Calculated properties

PBE0-D3(BJ)/SMD//B3LYP-D4 predicts that the aqueous oxidation of the In-As bond of In(OH)2(H2O)-AsH2 (a cluster model of InAs) by H2O2 (6 further explicit waters, etchant at 1 mol/L, multistep oxidation) (remark: this method missed its lab check; the metal has fewer neighbors than in many solids, so may react far more easily than its film; the metal may hold too few waters; ωB97M-V's barriers on metals are below measured ones) has a free energy of activation ΔG_act (25 °C, max. rise from reactants or any prior minimum) of 115.0 kJ/mol and a log10(k_Eyring/s⁻¹) per bond at 25 °C with 1 mol/L etchant of -7.3.